Formula & Symmetry & Functional & Result \\
\hline
Pd$_{3}$Y$_{2}$ & Cmce, #64 & DFT-r2SCAN & Y 4d orbital occupancy per atom 1.9; centre of gravity of the occupied Y 4d states with respect to the Fermi energy -2.47 eV; Pd 4d orbital occupancy per atom 9.3; centre of gravity of the occupied Pd 4d states with respect to the Fermi energy -3.29 eV \\
Ag$_{4}$HfY & P4/mmm, #123 & DFT-r2SCAN & Y 4d orbital occupancy per atom 2.3; centre of gravity of the occupied Y 4d states with respect to the Fermi energy -2.26 eV; Hf 5d orbital occupancy per atom 3.2; centre of gravity of the occupied Hf 5d states with respect to the Fermi energy -2.28 eV; Ag 4d orbital occupancy per atom 9.7; centre of gravity of the occupied Ag 4d states with respect to the Fermi energy -5.38 eV \\
MnRb$_{2}$SiTe$_{4}$ & I$\bar{4}$2m, #121 & r2SCAN+rVV10 & Rb 4p orbital occupancy per atom 6.0; rubidium 4p band centre (filled states only, valence band top at zero) -11.17 eV; Mn 3d orbital occupancy per atom 5.4; manganese 3d band centre (filled states only, valence band top at zero) -2.85 eV; Si 3p orbital occupancy per atom 2.5; Te 5s orbital occupancy per atom 1.8 \\
RhTi$_{6}$P$_{2}$ & P$\bar{6}$2m, #189 & DFT-r2SCAN & Ti 3d orbital occupancy per atom 3.0; centre of gravity of the occupied Ti 3d states with respect to the Fermi energy -1.67 eV; Rh 4d orbital occupancy per atom 8.2; centre of gravity of the occupied Rh 4d states with respect to the Fermi energy -3.65 eV; P 3p orbital occupancy per atom 3.9; centre of gravity of the occupied P 3p states with respect to the Fermi energy -4.17 eV \\
TiPdSb & P-62m & DFT-r2SCAN & Sb 5p orbital occupancy per atom 3.7; centre of gravity of the occupied Sb 5p states with respect to the Fermi energy -4.19 eV \\
K2CeSc2S6 & C2/m & r2SCAN+rVV10 & S 3p orbital occupancy per atom 4.8; sulfur 3p band centre (filled states only, valence band top at zero) -1.46 eV \\
Sr2Pd3AlSi4 & P-4m2 & DFT-r2SCAN & Pd 4d orbital occupancy per atom 9.3; centre of gravity of the occupied Pd 4d states with respect to the Fermi energy -3.90 eV; Al 3p orbital occupancy per atom 2.2; centre of gravity of the occupied Al 3p states with respect to the Fermi energy -4.08 eV; Si 3p orbital occupancy per atom 3.1; centre of gravity of the occupied Si 3p states with respect to the Fermi energy -3.08 eV \\
RuMg$_{2}$Si & P6$_{3}$/mmc, #194 & DFT-r2SCAN & Ru 4d orbital occupancy per atom 7.9; centre of gravity of the occupied Ru 4d states with respect to the Fermi energy -2.20 eV; Si 3p orbital occupancy per atom 3.3; centre of gravity of the occupied Si 3p states with respect to the Fermi energy -3.39 eV \\
ZnNiPr & P$\bar{6}$2m, #189 & DFT-r2SCAN & Pr 5d orbital occupancy per atom 2.7; centre of gravity of the occupied Pr 5d states with respect to the Fermi energy -2.12 eV; Ni 3d orbital occupancy per atom 9.0; centre of gravity of the occupied Ni 3d states with respect to the Fermi energy -1.74 eV; Zn 3d orbital occupancy per atom 10; centre of gravity of the occupied Zn 3d states with respect to the Fermi energy -7.21 eV \\
Nb7P4 & C2/m & DFT-r2SCAN & Nb 4d orbital occupancy per atom 4.4; centre of gravity of the occupied Nb 4d states with respect to the Fermi energy -2.98 eV; P 3p orbital occupancy per atom 3.5; centre of gravity of the occupied P 3p states with respect to the Fermi energy -4.99 eV \\
In$_{8}$Mg$_{3}$Ca$_{3}$ & Immm, #71 & DFT-r2SCAN & In 5s orbital occupancy per atom 1.3; centre of gravity of the occupied In 5s states with respect to the Fermi energy -5.83 eV; In 5p orbital occupancy per atom 2.6; centre of gravity of the occupied In 5p states with respect to the Fermi energy -2.76 eV \\
Cu2MgMn4(PO4)6 & P1 & r2SCAN+U & O 2p orbital occupancy per atom 5.1; oxygen 2p band centre (filled states only, valence band top at zero) -3.51 eV \\
Ag$_{4}$La$_{3}$Si$_{4}$ & Immm, #71 & DFT-r2SCAN & La 5d orbital occupancy per atom 2.2; centre of gravity of the occupied La 5d states with respect to the Fermi energy -2.19 eV; La 4f orbital occupancy per atom 0.2; centre of gravity of the occupied La 4f states with respect to the Fermi energy -1.70 eV; Ag 4d orbital occupancy per atom 9.7; centre of gravity of the occupied Ag 4d states with respect to the Fermi energy -5.34 eV \\
BiCuP$_{2}$O$_{8}$ & P2$_{1}$/m, #11 & r2SCAN+U & Bi 6s orbital occupancy per atom 1.6; centre of gravity of the occupied Bi 6s states with respect to the Fermi energy -8.66 eV; Bi 6p orbital occupancy per atom 1.2; centre of gravity of the occupied Bi 6p states with respect to the Fermi energy -5.27 eV; Cu 3d orbital occupancy per atom 9.2; centre of gravity of the occupied Cu 3d states with respect to the Fermi energy -3.51 eV \\
HfY$_{5}$P$_{6}$ & C2/m, #12 & DFT-r2SCAN & Y 4d orbital occupancy per atom 2.0; Hf 5d orbital occupancy per atom 2.8; P 3p orbital occupancy per atom 4.0; centre of gravity of the occupied P 3p states with respect to the Fermi energy -3.01 eV \\
C$_{20}$H$_{24}$Cl$_{6}$Sn$_{2}$ & P$\bar{1}$, #2 & r2SCAN+rVV10 & Sn 5s orbital occupancy per atom 1.1; tin 5s band centre (filled states only, valence band top at zero) -8.87 eV; Sn 5p orbital occupancy per atom 1.7; C 2p orbital occupancy per atom 3.2; H 1s orbital occupancy per atom 0.7; hydrogen 1s band centre (filled states only, valence band top at zero) -5.49 eV \\
Ca4MgSi2N6 & Fddd & DFT-r2SCAN & Si 3p orbital occupancy per atom 1.1; silicon 3p band centre (filled states only, valence band top at zero) -3.97 eV; N 2p orbital occupancy per atom 4.7; nitrogen 2p band centre (filled states only, valence band top at zero) -2.24 eV \\
NiY$_{8}$Te$_{4}$Se$_{3}$ & R$\bar{3}$m, #166 & r2SCAN+rVV10 & Y 4d orbital occupancy per atom 2.2; centre of gravity of the occupied Y 4d states with respect to the Fermi energy -2.96 eV; Ni 3d orbital occupancy per atom 8.8; centre of gravity of the occupied Ni 3d states with respect to the Fermi energy -2.18 eV; Te 5s orbital occupancy per atom 1.6; centre of gravity of the occupied Te 5s states with respect to the Fermi energy -12.45 eV \\
Ti$_{2}$Sr$_{5}$N$_{6}$ & P$\bar{1}$, #2 & DFT-r2SCAN & Ti 3d orbital occupancy per atom 2.5; titanium 3d band centre (filled states only, valence band top at zero) -1.91 eV; N 2p orbital occupancy per atom 4.5; nitrogen 2p band centre (filled states only, valence band top at zero) -1.42 eV \\
SnIn$_{3}$Ni & C2/m, #12 & DFT-r2SCAN & Ni 3d orbital occupancy per atom 8.9; centre of gravity of the occupied Ni 3d states with respect to the Fermi energy -1.90 eV; In 5s orbital occupancy per atom 1.2; centre of gravity of the occupied In 5s states with respect to the Fermi energy -4.98 eV; In 5p orbital occupancy per atom 1.9; centre of gravity of the occupied In 5p states with respect to the Fermi energy -3.54 eV \\
AuPt$_{4}$Mn$_{3}$ & Pmmm, #47 & DFT-r2SCAN & Mn 3d orbital occupancy per atom 5.5; centre of gravity of the occupied Mn 3d states with respect to the Fermi energy -3.22 eV; Pt 5d orbital occupancy per atom 9.1; centre of gravity of the occupied Pt 5d states with respect to the Fermi energy -3.29 eV; Au 5d orbital occupancy per atom 9.6; centre of gravity of the occupied Au 5d states with respect to the Fermi energy -4.78 eV \\
TiSeS & P2/m, #10 & r2SCAN+rVV10 & Ti 3d orbital occupancy per atom 2.6; centre of gravity of the occupied Ti 3d states with respect to the Fermi energy -3.19 eV; Se 4p orbital occupancy per atom 4.4; centre of gravity of the occupied Se 4p states with respect to the Fermi energy -2.87 eV; S 3p orbital occupancy per atom 4.6; centre of gravity of the occupied S 3p states with respect to the Fermi energy -3.26 eV \\
RhNi$_{6}$Co & P4/mmm, #123 & DFT-r2SCAN & Co 3d orbital occupancy per atom 7.7; centre of gravity of the occupied Co 3d states with respect to the Fermi energy -3.05 eV; Ni 3d orbital occupancy per atom 8.8; centre of gravity of the occupied Ni 3d states with respect to the Fermi energy -2.43 eV; Rh 4d orbital occupancy per atom 8.4; centre of gravity of the occupied Rh 4d states with respect to the Fermi energy -3.07 eV \\
In$_{3}$Ni$_{12}$W & P4/mmm, #123 & DFT-r2SCAN & W 5d orbital occupancy per atom 5.0; centre of gravity of the occupied W 5d states with respect to the Fermi energy -4.04 eV; Ni 3d orbital occupancy per atom 8.9; centre of gravity of the occupied Ni 3d states with respect to the Fermi energy -1.95 eV; In 5s orbital occupancy per atom 1.3; centre of gravity of the occupied In 5s states with respect to the Fermi energy -6.76 eV \\
Y$_{8}$Si$_{3}$Te$_{3}$S & R$\bar{3}$m, #166 & r2SCAN+rVV10 & Y 4d orbital occupancy per atom 2.0; centre of gravity of the occupied Y 4d states with respect to the Fermi energy -2.59 eV; Si 3p orbital occupancy per atom 3.3; centre of gravity of the occupied Si 3p states with respect to the Fermi energy -1.83 eV; Te 5s orbital occupancy per atom 1.6; centre of gravity of the occupied Te 5s states with respect to the Fermi energy -12.25 eV \\
Cs3In(SO4)3 & R3c & DFT-r2SCAN & Cs 5p orbital occupancy per atom 6.0; cesium 5p band centre (filled states only, valence band top at zero) -5.77 eV; In 5s orbital occupancy per atom 0.5; indium 5s band centre (filled states only, valence band top at zero) -7.19 eV; In 5p orbital occupancy per atom 0.8; indium 5p band centre (filled states only, valence band top at zero) -5.91 eV \\
Pt$_{7}$Mg$_{12}$Ba$_{2}$ & P$\bar{6}$, #174 & DFT-r2SCAN & Ba 5p orbital occupancy per atom 6.0; centre of gravity of the occupied Ba 5p states with respect to the Fermi energy -13.56 eV; Pt 5d orbital occupancy per atom 9.5; centre of gravity of the occupied Pt 5d states with respect to the Fermi energy -3.17 eV \\
alpha-Ta$_{3}$Ge & - & DFT-r2SCAN & Ta 5d orbital occupancy per atom 4.0; centre of gravity of the occupied Ta 5d states with respect to the Fermi energy -2.24 eV; Ge 4s orbital occupancy per atom 1.3; centre of gravity of the occupied Ge 4s states with respect to the Fermi energy -9.94 eV; Ge 4p orbital occupancy per atom 3.1; centre of gravity of the occupied Ge 4p states with respect to the Fermi energy -3.98 eV \\
Al$_{3}$Au$_{4}$MgSr$_{2}$ & P$\bar{4}$m2, #115 & DFT-r2SCAN & Au 5d orbital occupancy per atom 9.7; centre of gravity of the occupied Au 5d states with respect to the Fermi energy -5.23 eV; Al 3p orbital occupancy per atom 2.7; centre of gravity of the occupied Al 3p states with respect to the Fermi energy -2.82 eV \\
Gd$_{2}$VO$_{8}$As & I$\bar{4}$m2, #119 & DFT-r2SCAN & Gd 5d orbital occupancy per atom 1.1; gadolinium 5d band centre (filled states only, valence band top at zero) -2.51 eV; Gd 4f orbital occupancy per atom 7.1; gadolinium 4f band centre (filled states only, valence band top at zero) -1.86 eV; V 3d orbital occupancy per atom 2.9; vanadium 3d band centre (filled states only, valence band top at zero) -2.93 eV \\
anti-Ruddlesden-Popper Bi$_{2}$Ba$_{4}$O & - & r2SCAN+rVV10 & O 2p orbital occupancy per atom 5.3; oxygen 2p band centre (filled states only, valence band top at zero) -2.83 eV \\
RuO2F2 & P41212 & DFT-r2SCAN & Ru 4d orbital occupancy per atom 5.4; centre of gravity of the occupied Ru 4d states with respect to the Fermi energy -5.13 eV; O 2p orbital occupancy per atom 4.6; centre of gravity of the occupied O 2p states with respect to the Fermi energy -4.08 eV; F 2p orbital occupancy per atom 5.4; centre of gravity of the occupied F 2p states with respect to the Fermi energy -3.06 eV \\